First-principles data

* orthorhombic GeSe, point defect N$_\text{i}$: DD-RSH-CAM (remark: a lower state may be missing; a further charge may be stable; this method missed its lab check) most positive thermodynamically stable charge state 1 e
* inverse spinel O$_{4}$SnZn$_{2}$ (space group P4$_{1}$22), point defect In$_\text{Zn}$, Wyckoff 4a site, 6-fold coordinated by O, mean neighbour distance 2.13 Å: r²SCAN with HSE06 band edges (remark: a further charge may be stable; this method missed its lab check) most positive thermodynamically stable charge state 1 e, lower limit of the stable charge states 0.00 e